Calculated properties

[HISS] a C dangling bond (backed by three Si) near the interface of SiO2 on the polar faces of 4H-SiC (model 3), 0.9 Å into the 4H-SiC from interface 2, the C face, (000-1), of 4H-SiC against SiO2 (remark: one site in one model; one charge is only metastable; the same calculation in HSE06 failed its lab check): transition level above valence band of 4H-SiC (+1/0) = -0.09 eV